Computed values

CuPb2As3 (Cc) (-1.5% biaxial strain in the (010) plane) was studied in r2SCAN meta-GGA (remark: without LO-TO splitting), where its ω_max(Γ) equals 241 cm^-1.
Li2CdSnTe3Se (Cm) was studied in r2SCAN meta-GGA (remark: without LO-TO splitting), where its ω_max(Γ) equals 346 cm^-1.
Ti₃FeRh₂ (P4/mmm, #123) was studied in HSE03 (remark: doubtful: the cells may be in different spin or electronic states, so their differences needn't come from the stated change; without LO-TO splitting), where its ω_max(Γ) equals 339 cm^-1.
LaTi₂NiPd (I4mm, #107) was studied in r2SCAN meta-GGA (remark: without LO-TO splitting), where its ω_max(Γ) equals 253 cm^-1.